1. monoclinic Pb2(SO4)F2 in C2/c, #15: HSE computed energy band gap 5.0 eV
2. SrO in P63/mmc: HSE computed energy band gap 4.5 eV; vs measured: SrO (Fm-3m): band gap 5.7 eV
3. trigonal NaCaLaN2 in P3m1, #156: GW (G₀W₀@r2SCAN) computed energy band gap 2.7 eV
4. orthorhombic K4CaZnSe4 in I222, #23: r²SCAN computed energy band gap 2.7 eV